Computed values

ZnCdGe2As4 in I-4, No. 82 by PET-OMat-S (machine-learned potential) => enthalpy of formation -0.11 eV per atom
Al2GaIn3Sb6 in Pmm2, No. 25 by SevenNet-0 (machine-learned potential) => elastic Debye temperature θD 170.1 K
MoNiO3 in R-3, No. 148, biaxial ε∥ = -2%, (0001) plane by r²SCAN (remark: without LO-TO splitting) => maximum zone-center phonon frequency (no LO-TO splitting) 687 cm^-1
SnHgCuNaSSe3 in P1, No. 1 by SevenNet-0 (machine-learned potential) (remark: without LO-TO splitting) => maximum zone-center phonon frequency (no LO-TO splitting) 291 cm^-1
ZnW6Si in Pm-3, No. 200 by GGA-PBEsol => atomic volume 14.8 Å3/atom
GaAlSeS in Pm, No. 6 by BLYP+D3(BJ) => atomic volume 22.8 Å3/atom
MoSrF6 in I4/m, No. 87, -1% [110] uniaxial strain by HSE => computed energy gap 2.23 eV
K4HCl2Br in P2/m, No. 10 by GGA-PBEsol => static k value 7.9
La2Ag2O5 in C2/m by PET-OMAD-S (machine-learned potential) => atomic volume 15.0 Å3/atom
TaZr3C2N2 in R-3m, No. 166, biaxial ε∥ = -3%, (0001) plane by HSE => atomic volume 11.4 Å3/atom
PdNbHf in P4/nmm, No. 129 by GGA-PBEsol => lowest zone-center optical phonon frequency (negative if imaginary) 63.14 cm^-1, phonon-limited basal-plane resistivity at room temperature 22.16 micro-ohm cm, phonon-limited resistivity along the c axis at room temperature 23.57 micro-ohm cm, electron-phonon mass enhancement parameter λ 0.341, electron mean free path at room temperature 6.279 nm
Al2ZnO4 spinel, uniaxial [110] strain of -2.25%, laterally clamped by r²SCAN => lowest zone-center optical phonon frequency (negative if imaginary) 195.1 cm^-1
MgZnTe2 in R3m, +0.75% biaxial strain in the (0001) plane by DD-r2SCANH => computed minimum direct band gap 2.519 eV
GaAlSrPo4 in I222, No. 23 by HSE => computed energy gap 0.84 eV
Au3RbSi in R3m, No. 160, biaxial ε∥ = +1%, (11-20) plane by r²SCAN => energy relative to the unstrained structure 1.368 meV atom⁻¹, mean in-plane stress (negative in compression) 0.925 GPa
YScZnAg in F-43m by r²SCAN => atomic volume 21.3 Å3/atom
HgCd4STe4 in R3m, -0.8% biaxial strain in the (0001) plane by r²SCAN (remark: without LO-TO splitting) => maximum zone-center phonon frequency (no LO-TO splitting) 267 cm^-1
Zn2AuCaSi in I4mm, No. 107, -1.2% [100] uniaxial strain by GGA-PBEsol => computed energy gap 0.00 eV
Au5Y in P6/mmm, No. 191, keeping the YZn5 lattice by GGA-PBEsol => density of states within about 0.2 eV of the Fermi energy 0.567 states/eV per atom, isotropically averaged Drude plasma energy 5.956 eV, unscreened plasma energy in the basal plane 5.059 eV, c-axis Drude plasma frequency 7.430 eV, directionally averaged resistivity–mean free path product 9.645 10⁻¹⁶ Ω m², basal-plane ρλ 10.72 10⁻¹⁶ Ω m²
ordered Ga0.4Al0.6As in Cm, No. 8, -2.4% [100] uniaxial strain by r²SCAN => atomic volume 22.5 Å3/atom
SrCaO2 in I41/amd by optB88-vdW (remark: without LO-TO splitting) => maximum zone-center phonon frequency (no LO-TO splitting) 355 cm^-1
Zn2Cd2BeTe5 in Imm2, No. 44 by GGA-PBEsol => bulk modulus B0 48 GPa
CsRb3TeHI in Imm2 by HSE => enthalpy of formation -1.00 eV per atom
GaNi2Pt in P4/mmm, No. 123 by r2SCAN+SOC => total magnetic moment per atom 0.24 μB per atom